DFT results

crystal  symmetry  theory  magnetic moment [μ_B/atom]
Ta4AsTe4  No. 124  r2SCAN+rVV10  0.0
Al(OH)3  No. 2  r2SCAN+D4  0.0
CsLiBr2  P4/nmm  r2SCAN+rVV10  0.0
SrAg2Se2  No. 164  r2SCAN+rVV10  0.0
Mg2Pt2Sn  No. 164  r2SCAN  0.0
BaPb3S4  Pm-3m  r2SCAN+rVV10  0.0
RhBe6  P-6m2  r2SCAN  0.0
K2SnI2F2  No. 139  optB86b-vdW  0.0